{"formula": "TiTaMo2Co12", "sg": "P-6m2", "xc": "DFT (PBEsol)", "density of states within about 0.4 eV of the Fermi level [states/eV per atom]": 1.004}
{"formula": "RuFeIr₃", "case": "(001) thin film, approximately 10 Å thick, indexed in the unit cell of the ordered structure", "xc": "BEEF-vdW", "work function [eV]": 5.41}
{"formula": "L21 MnFe₂Si", "case": "cobalt-on-manganese substitution (CoMn), substitution level 1/8", "xc": "DFT (PBEsol)", "density of states within about 0.4 eV of the Fermi level [states/eV per atom]": 0.899, "spin polarisation near the Fermi level [%]": 63.37, "net spin moment of the cell [μB]": 22.99, "largest spin moment on one atom [μB]": 2.350}
{"formula": "Sn₄SiGe₅", "sg": "#8", "xc": "r2SCAN meta-GGA", "density of states within about 0.4 eV of the Fermi level [states/eV per atom]": 0.060}
{"formula": "Zr₃Ti₃Ta₂N₂", "sg": "#69", "xc": "HSE06 hybrid DFT", "volume [Å³ per atom]": 16.1}
{"formula": "Sc₂FeSi₂", "sg": "#12", "xc": "r2SCAN meta-GGA", "calculated band gap [eV]": 0.00}
{"formula": "Ga₃Al₂P₅", "sg": "#5", "xc": "r2SCAN meta-GGA", "calculated band gap [eV]": 1.91}
{"formula": "LuPb₂(101) surface", "sg": "#139", "case": "7.3 Å slab", "xc": "r2SCAN meta-GGA", "work function [eV]": 3.51}
{"formula": "SnGe₄Si₇", "sg": "#156", "case": "neutral tin interstitial (Snᵢ), 36-atom cell, chemical potentials of the pure elements", "xc": "mBEEF", "remark": "doubtful: it includes the strain energy of another functional's geometry", "defect formation energy [eV]": 3.48}
{"formula": "Mn3CoNi4Al8", "sg": "I4/mmm", "xc": "MACE-MPA-0 (machine-learned potential)", "shear modulus (Hill average) [GPa]": 70.51, "Young's modulus (Hill average) [GPa]": 180.3, "highest zone-centre vibration of the computed cell [cm⁻¹]": 333.3, "energy of mixing from MnNiAl2 and CoNiAl2 in the P4/mmm structure [meV/atom]": 17.95, "Poisson's ratio (Hill average)": 0.278, "longitudinal speed of sound in a polycrystal [km/s]": 6.348}
{"formula": "Cu₁₄ZnGe", "sg": "#38", "case": "neutral copper vacancy (VCu) (site 1 of 7), 48 atoms/cell", "xc": "r2SCAN meta-GGA", "density of states within about 0.4 eV of the Fermi level [states/eV per atom]": 0.302}
{"formula": "PdTl₂Br₂Cl₄", "sg": "#139", "case": "aluminum-on-thallium substitution (AlTl), substitution level 1/8", "xc": "HSE06 hybrid DFT", "remark": "doubtful", "calculated widest gap near the Fermi level [eV]": 0.965}
{"formula": "YSc₂N₃(100) surface", "sg": "#63", "case": "17.1 Å slab", "xc": "TASK", "electron affinity [eV]": 1.46}
{"formula": "Nb₄V₂C₃", "case": "(101̄0) thin film, ~9 Å slab cut parallel to {11-20} of the hexagonal parent structure, with W occupying the outermost Nb sites", "xc": "HISS", "net moment [μB per atom]": 0.21}
{"formula": "B-V₂O₅", "sg": "#15", "case": "iridium-on-vanadium substitution (Ir_V), substitution level 1/8", "xc": "r2SCAN meta-GGA", "net spin moment of the cell [μB]": 2, "largest spin moment on one atom [μB]": 0.776}
{"formula": "Zr₃Co₂In₃", "sg": "#157", "case": "neutral indium vacancy (VIn), 24 atoms/cell", "xc": "r2SCAN meta-GGA", "mean outward shift of the defect site's first shell of neighbours [Å]": -0.009, "largest shift of a host atom [Å]": 0.095}
{"formula": "K₂PbSn₂Se₄", "sg": "#12", "xc": "PBE0", "calculated widest gap near the Fermi level [eV]": 1.713, "calculated gap between filled and empty levels [eV]": 1.713}
{"formula": "CoPt₃", "sg": "#221", "case": "nickel-on-cobalt substitution (NiCo), substitution level 1/8", "xc": "r2SCAN meta-GGA", "remark": "doubtful", "substitution energy [eV]": 0.20}
{"formula": "Y₃Cu₄Zn₂(110) surface", "sg": "#12", "case": "7.8 Å slab", "xc": "r2SCAN meta-GGA", "work function [eV]": 3.53}
{"formula": "Al₄PAsSb₂(112̄0) surface", "sg": "#156", "case": "10.3 Å slab", "xc": "HISS", "ionization potential [eV]": 5.57}
{"formula": "In₄N₂AsSb", "sg": "#25", "case": "tellurium-on-arsenic substitution (TeAs), substitution level 1/4", "xc": "rMS-RPBEl", "remark": "doubtful: it includes the strain energy of another functional's geometry", "substitution energy [eV]": 0.07}
{"formula": "Cd₆SSe₅", "sg": "#65", "xc": "HSE06 hybrid DFT", "calculated smallest direct gap [eV]": 1.175}
{"formula": "Zr2CoGe", "sg": "P21/m", "case": "(001) surface, 6.9 Å film", "xc": "vdW-DF-cx", "work function [eV]": 2.65}
{"formula": "Ti₃Ru₂Cu(110) surface", "sg": "#123", "case": "8.6 Å slab", "xc": "HSE06 hybrid DFT", "density of states within about 0.2 eV of the Fermi level [states/eV per atom]": 0.510}
{"formula": "In4AlP3Sb2", "sg": "I-4m2", "case": "Ga substituting for In (next to 4 P), 1 in 12", "xc": "PET-OMat-S (machine-learned potential)", "substitution energy [eV]": -0.14}
{"formula": "BaGaAl(112̄0) surface", "sg": "#187", "case": "4.4 Å slab", "xc": "r2SCAN meta-GGA", "electron affinity [eV]": 2.82}
{"formula": "Sr₂Pd₂Zn₃(010) surface", "sg": "#12", "case": "10.3 Å slab", "xc": "r2SCAN meta-GGA", "work function [eV]": 3.08}
{"formula": "CdHg₂STe₂", "sg": "#44", "xc": "Stillinger-Weber (force field)", "volume [Å³ per atom]": 30.6}
{"formula": "BaCu₂O₂", "sg": "#141", "case": "silver-on-copper substitution (AgCu), substitution level 1/12", "xc": "r2SCAN meta-GGA", "lattice constant a [Å]": 5.742, "lattice constant c [Å]": 10.10, "mean distance from the doped site to its 2 nearest neighbours [Å]": 2.084, "change in volume per atom [%]": 1.088}
{"formula": "ZrPd₆Zn", "sg": "#123", "case": "neutral palladium vacancy (VPd) (site 2 of 2), 32 atoms/cell", "xc": "optB88-vdW", "density of states within about 0.4 eV of the Fermi level [states/eV per atom]": 0.570}
{"formula": "ScCuSe₂", "case": "(110) thin film, approximately 11 Å thick, indexed in the ordered unit cell, with S on the outermost Se sites", "xc": "HSEsol", "electron affinity [eV]": 3.91}
{"formula": "RuCo₄Si₅", "sg": "#65", "xc": "DFT (PBEsol)", "volume [Å³ per atom]": 10.9}